DFT-PBEsol run on α-cristobalite SiO₂(101) slab bearing 4.9 single silanols (≡Si-OH) per square nanometer of surface, band of the O-H stretch of OH bonded to Hf (the highest in wavenumber of 3 such; one mode per cell) at the reacting site before the step Hf-O-H* + AlMe3 → Hf-O-AlMe2* + CH4 (earlier: HfCl4 binds at O-H and loses Cl as HCl, then H2O replaces the grafted group's Cl with OH, releasing HCl (three times)), in-plane cell area of 1.6 nm² (remark: such values missed their lab check in r2SCAN+rVV10) finished: harmonic wavenumber = 3828 cm-1